{"formula": "penetration of atomic oxygen into the silicon-terminated (101̄2) surface of TaSi₂", "case": "initial state: most stable subsurface site down to 2.15 Å, final state: most stable site 2.15–4.3 Å deep, moving atom: the most weakly adsorbed of 5 O per cell (4.9 nm⁻²), others remain adsorbed", "xc": "rev-vdW-DF2", "remark": "not checked against measurements; not the effective barrier, as the route passes a lower minimum that would trap the atom", "ETS − EIS without zero-point energy [eV]": 2.22}
{"formula": "out-diffusion of O toward the Ru/Si-terminated RuSi(110) surface (CsCl type)", "case": "the most weakly bound atom of an adsorbed layer of 5.5 O atoms/nm² (4 per cell), with the others left on the surface, from its most stable site 2.15 to 4.3 Å deep to that on the surface", "xc": "rev-vdW-DF2", "remark": "not checked against measurements; the layer reconstructs the surface, and other reconstructions may be lower; not the effective barrier, as the route passes a lower minimum that would trap the atom", "ETS − EIS without zero-point energy [eV]": 0.39}
{"formula": "H migration (outward) at RuAl(100) (Al termination)", "case": "weakest-bound of 7 H adatoms per supercell (9.8 atoms/nm²), from its preferred site 2.15 to 4.3 Å below the surface to its preferred subsurface site in the top 2.15 Å, others still adsorbed", "xc": "RPBE on rescaled rev-vdW-DF2 geometries", "remark": "not checked against measurements; not the effective barrier, as the route passes a lower minimum that would trap the atom", "ETS − EIS without zero-point energy [eV]": 0.28}
{"formula": "outward C diffusion at RhAl(110) (Al/Rh termination)", "case": "carbon at 1.3 atoms per nm², moving from its lowest energy minimum at depths of 2.15 to 4.3 Å to its lowest at depths up to 2.15 Å", "xc": "RPBE on rescaled rev-vdW-DF2 geometries", "remark": "not checked against measurements; not the effective barrier, as the route passes a lower minimum that would trap the atom", "ETS − EIS without zero-point energy [eV]": 0.73}
{"formula": "H migration toward the surface in the N-terminated ε-phase TaN(101̄1) slab", "case": "hydrogen at 1.2 atoms per nm², moving from its lowest energy minimum at depths of 2.15 to 4.3 Å to its lowest at depths up to 2.15 Å", "xc": "r2SCAN+rVV10 on rescaled rev-vdW-DF2 geometries", "remark": "not checked against measurements; the saddle leads to a state with a displaced host atom; not the effective barrier, as the route passes a lower minimum that would trap the atom", "ETS − EIS without zero-point energy [eV]": 1.24}
{"formula": "outward diffusion of S at the Si-terminated tetragonal WSi2(112) surface", "case": "1.2 S atoms/nm², from its most stable site 2.15 to 4.3 Å deep to that up to 2.15 Å deep", "xc": "rev-vdW-DF2", "remark": "not checked against measurements; metastable, as a structure with a displaced host atom lies over 1 eV lower; a lower route may have been missed; the saddle leads to a state with a displaced host atom; not the effective barrier, as the route passes a lower minimum that would trap the atom", "ETS − EIS without zero-point energy [eV]": 0.62}
{"formula": "inward transport of atomic oxygen at the silicon-terminated (112) facet of MoSi₂ in its tetragonal form", "case": "initial state: most stable subsurface site down to 2.15 Å, final state: most stable site 2.15–4.3 Å deep, moving atom: the most weakly adsorbed of 8 O per cell (9.7 nm⁻²), others remain adsorbed", "xc": "RPBE on rescaled rev-vdW-DF2 geometries", "remark": "not checked against measurements; the layer reconstructs the surface, and other reconstructions may be lower; a whole plane shifted sideways, so it may depend on the slab's size; metastable, as a structure with a displaced host atom lies over 1 eV lower; not the effective barrier, as the route passes a lower minimum that would trap the atom", "ETS − EIS without zero-point energy [eV]": 3.19}